Simulation summary

Crystal  Symmetry  System  Theory  Remark  Result
Tl3AsSe3 (11-20)  R3m  14.6 Å thick film  revPBE  -  E_vac − E_CBM 3.41 eV
W2Si3Ge (010)  Amm2  6.9 Å thick film  PBEsol  doubtful  N(E) within ~0.2 eV of E_F 0.652 states/eV per atom
ZrSn2S6  -  neutral V_S (next to 2 Sn and 1 Zr) in a sheet, supercell of 27 atoms  PBE  doubtful  E_vac − E_CBM 5.40 eV
Sc3Al2N5  R-3m  Zn_Al, 16.7% Zn doping  PBEsol  -  unit-cell edge length a 3.074 Å; cell length c 37.27 Å; ⟨d_NN⟩ (dopant site, 6-fold coordination) 2.206 Å; relative change in mean atomic volume 1.158 %
hexagonal Pd2Ge (10-10)  -  17.4 Å thick film  PBE  doubtful: it includes the strain energy of another functional's geometry  surface energy 1.28 J m⁻²
In3Te2S  -  2D form  HSE06@PBE  -  calculated E_g 2.49 eV
In4PAs2Sb  Cmmm  neutral P_i, supercell size: 32 atoms, reference: pure elements  PBE  doubtful: it includes the strain energy of another functional's geometry  E_form 1.48 eV
rock salt LiH (110)  -  12.6 Å thick film  PBE  -  IP 4.32 eV